DFT results

1. a-Al2O3 (7.2 OH/nm²), reaction [C6H6N]* + Ru(tmm)(CO)3 → [C6H6N]Ru(tmm)(CO)2* + CO (Ru(tmm)(CO)3 = tricarbonyl(trimethylenemethane)ruthenium) at a full inhibitor layer of aniline (bound by aniline + OH* → C6H6N* + H2O; 4.5 per nm²), less one molecule per cell,, slab cell with a surface area of 1.11 nm²: r2SCAN+rVV10 (remark: not checked against measurements; an unconfirmed saddle; one patch of a glass that a learned potential made; the slab has a lower form) energy of the transition state with respect to the separated reactants 1.27 eV, activation energy from the adsorbed state 1.79 eV